Calculated properties

r²SCAN with a full core hole gives the mean spectrum of 8 random O atoms in amorphous In-Ga-Zn-O (In:Ga:Zn = 5:1:3) (quenched, defect-free, sample ID 5, 1 eV broadening applied, energy calibrant: measured ZnO peak) (remark: such values missed their lab check; a learned potential made the glass) an E_onset (O K-edge, σ = 0.25 Mb) of 531.74 eV, an intensity-weighted mean energy of the O K-edge absorption (528–548 eV) of 538.50 eV and a photon energy at the only peak of the oxygen K-edge X-ray absorption spectrum of 534.7 eV.

HSE06//r²SCAN+rVV10 gives the reaction HCl(g) → HCl(surface, split or whole) on initially bare GaAs(110), after adsorbing 6.7 HCl per nm² (1.35 nm² cell) (remark: r2SCAN+rVV10 missed its lab check on metals; a rebuilt layer, which a real surface needn't reach) an average ΔE of reaction over the coverage range from zero to the present coverage of -0.85 eV and an avg. reaction energy, initial coverage 4.4 nm⁻², final coverage as stated of -0.09 eV.